Computed values

- InScN₂ (Pmc2₁), neutral In_Sc defect, 32-atom cell, from the pure elements: PET-OMat-S (machine-learned potential) formation energy E_f 3.55 eV
- Ta₃V₂CN₄ (P6̄m2), neutral Va_N defect (next to 6 Ta), 40-atom cell: rMS-RPBEl density of states within about 0.4 eV of the Fermi energy 0.361 states/eV per atom